DFT-HSE06 predicts that CdZn$_2$Te$_2$S (Cmc2$_1$, #36) has a complexity factor of the holes in HSE06 of 1.0, a hole mass in HSE06, in the lightest direction of 0.38 mₑ, a hole mass in HSE06, in the heaviest direction of 1.54 mₑ, a least vertical distance from the holes' band to the next, near its edge, in HSE06 of 0.10 eV, an assured complexity factor of the holes in HSE06 of 1.0 and an assured density-of-states mass of the holes in HSE06 of 0.52 mₑ.
DFT-HSE06 gives orthorhombic BaCu$_2$S$_2$ a complexity factor of the holes in HSE06 of 1.3, a hole mass in HSE06, in the lightest direction of 0.35 mₑ, a hole mass in HSE06, in the heaviest direction of 1.60 mₑ, a least vertical distance from the holes' band to the next, near its edge, in HSE06 of 0.15 eV, an assured complexity factor of the holes in HSE06 of 1.3 and an assured density-of-states mass of the holes in HSE06 of 0.84 mₑ.
DFT-HSE06 predicts that NaCl-type calcium telluride has a complexity factor of the holes in HSE06 of 1.7, a hole mass in HSE06, in the lightest direction of 0.47 mₑ, a hole mass in HSE06, in the heaviest direction of 0.47 mₑ, a least vertical distance from the holes' band to the next, near its edge, in HSE06 of 0.00 eV, an assured complexity factor of the holes in HSE06 of 1.7 and an assured density-of-states mass of the holes in HSE06 of 0.67 mₑ.
DFT-HSE06 predicts that CdZn2Se3 (Cc) has a complexity factor of the holes in HSE06 of 1.6, a hole mass in HSE06, in the lightest direction of 0.64 mₑ, a hole mass in HSE06, in the heaviest direction of 0.71 mₑ, a least vertical distance from the holes' band to the next, near its edge, in HSE06 of 0.01 eV, an assured complexity factor of the holes in HSE06 of 1.6 and an assured density-of-states mass of the holes in HSE06 of 0.92 mₑ.
DFT-HSE06 gives AlSiTe$_3$ (P-31m, #162) a complexity factor of the holes in HSE06 of 3.0, a hole mass in HSE06, in the lightest direction of 0.25 mₑ, a hole mass in HSE06, in the heaviest direction of 21.46 mₑ, a least vertical distance from the holes' band to the next, near its edge, in HSE06 of 0.23 eV, an assured complexity factor of the holes in HSE06 of 3.0 and an assured density-of-states mass of the holes in HSE06 of 0.77 mₑ.
DFT-HSE06 gives PrInTe2 (R-3m) (remark: without spin-orbit coupling) a complexity factor of the holes in HSE06 of 0.9, a hole mass in HSE06, in the lightest direction of 0.14 mₑ, a hole mass in HSE06, in the heaviest direction of 0.16 mₑ, a least vertical distance from the holes' band to the next, near its edge, in HSE06 of 1.75 eV, an assured complexity factor of the holes in HSE06 of 0.9 and an assured density-of-states mass of the holes in HSE06 of 0.15 mₑ.
DFT-HSE06 gives OsSbS (P2$_1$/c, #14) a complexity factor of the holes in HSE06 of 2.3, a hole mass in HSE06, in the lightest direction of 0.93 mₑ, a hole mass in HSE06, in the heaviest direction of 3.78 mₑ, a least vertical distance from the holes' band to the next, near its edge, in HSE06 of 0.11 eV, an assured complexity factor of the holes in HSE06 of 1.1 and an assured density-of-states mass of the holes in HSE06 of 1.01 mₑ.
DFT-HSE06 predicts that BaCaTe$_4$ (P4/nbm, #125) has a complexity factor of the holes in HSE06 of 1.5, a hole mass in HSE06, in the lightest direction of 0.26 mₑ, a hole mass in HSE06, in the heaviest direction of 1.71 mₑ, a least vertical distance from the holes' band to the next, near its edge, in HSE06 of 0.40 eV, an assured complexity factor of the holes in HSE06 of 1.5 and an assured density-of-states mass of the holes in HSE06 of 0.46 mₑ.
DFT-HSE06 predicts that CuAu-type InGaAs$_2$ has a complexity factor of the holes in HSE06 of 0.8, a hole mass in HSE06, in the lightest direction of 0.27 mₑ, a hole mass in HSE06, in the heaviest direction of 0.50 mₑ, a least vertical distance from the holes' band to the next, near its edge, in HSE06 of 0.10 eV, an assured complexity factor of the holes in HSE06 of 0.8 and an assured density-of-states mass of the holes in HSE06 of 0.27 mₑ.
DFT-HSE06 gives GaAl3As4 (P-43m) a complexity factor of the holes in HSE06 of 2.1, a hole mass in HSE06, in the lightest direction of 0.52 mₑ, a hole mass in HSE06, in the heaviest direction of 0.52 mₑ, a least vertical distance from the holes' band to the next, near its edge, in HSE06 of 0.00 eV, an assured complexity factor of the holes in HSE06 of 2.1 and an assured density-of-states mass of the holes in HSE06 of 0.85 mₑ.
DFT-HSE06 gives Cu$_2$ZnSnTe$_3$Se (Cm, #8) a complexity factor of the holes in HSE06 of 1.0, a hole mass in HSE06, in the lightest direction of 0.19 mₑ, a hole mass in HSE06, in the heaviest direction of 1.05 mₑ, a least vertical distance from the holes' band to the next, near its edge, in HSE06 of 0.06 eV, an assured complexity factor of the holes in HSE06 of 1.0 and an assured density-of-states mass of the holes in HSE06 of 0.37 mₑ.
DFT-HSE06 predicts that CuBS$_2$ (I-42d, #122) has a complexity factor of the holes in HSE06 of 1.0, a hole mass in HSE06, in the lightest direction of 0.76 mₑ, a hole mass in HSE06, in the heaviest direction of 1.01 mₑ, a least vertical distance from the holes' band to the next, near its edge, in HSE06 of 0.27 eV, an assured complexity factor of the holes in HSE06 of 1.0 and an assured density-of-states mass of the holes in HSE06 of 0.88 mₑ.